DFT results

When W5Mo in P4/mmm is calculated with DFT-HSE06, the formation enthalpy is 0.00 eV/atom.

When Zr$_{3}$S$_{2}$Te$_{4}$ in P3m1 is calculated with r2SCAN+rVV10, the formation enthalpy is -1.32 eV/atom.

When wurtzite AlN in P63mc (-0.5% uniaxial strain along [0001]) is calculated with revTPSS, the elastic strain energy is 0.282 meV per atom and the σ$_{uniaxial}$ (tensile > 0) is -1.564 GPa.

We ran PBEsol+DMFT on NiRuSc$_{2}$ in Fm$\bar{3}$m and found that its largest local d moment surviving at long times in the paramagnet is 0.088 μ_B, its largest unscreened (instantaneous) d-shell local moment is 1.415 μ_B and its QP mass enhancement is 1.211.